Calculations on Ba4MgAg3 (space group Pmm2) with r2SCAN meta-GGA yield an interband ε2 (0.5 eV) of 52, an interband ε2 (0.75 eV) of 46, an interband ε2 (1 eV) of 33, an interband ε2 (1.25 eV) of 22, an interband ε2 (1.5 eV) of 13 and an interband ε2 (2 eV) of 7.2.
Calculations on Ca4AgGa3 (space group Pmm2) with r2SCAN meta-GGA yield an interband ε2 (3 eV) of 5.6 and an interband ε2 (5 eV) of 5.0.
Calculations on CaNi2H6 (space group P6/mmm) with r2SCAN meta-GGA yield an interband ε2 (3 eV) of 3.1 and an interband ε2 (5 eV) of 4.0.
Calculations on ScAu6Zn8 (space group R-3) with r2SCAN meta-GGA yield an interband ε2 (0.5 eV) of 88, an interband ε2 (0.75 eV) of 51, an interband ε2 (1 eV) of 35, an interband ε2 (1.25 eV) of 28, an interband ε2 (1.5 eV) of 23 and an interband ε2 (2 eV) of 23.
Calculations on CuSnAs2 (space group Pmn2_1) with r2SCAN meta-GGA yield an interband ε2 (0.5 eV) of 27, an interband ε2 (0.75 eV) of 22, an interband ε2 (1 eV) of 11, an interband ε2 (1.25 eV) of 12, an interband ε2 (1.5 eV) of 14 and an interband ε2 (2 eV) of 11.
Calculations on Y2PtIn (space group P4/mmm) with r2SCAN meta-GGA yield an interband ε2 (3 eV) of 13 and an interband ε2 (5 eV) of 9.0.
Calculations on Mg5Ir6Sn (space group Cmmm) with r2SCAN meta-GGA yield an interband ε2 (3 eV) of 9.9 and an interband ε2 (5 eV) of 6.3.
Calculations on TiTaSi (space group Fddd) with r2SCAN meta-GGA yield an interband ε2 (0.5 eV) of 50, an interband ε2 (0.75 eV) of 35, an interband ε2 (1 eV) of 29, an interband ε2 (1.25 eV) of 26, an interband ε2 (1.5 eV) of 24 and an interband ε2 (2 eV) of 23.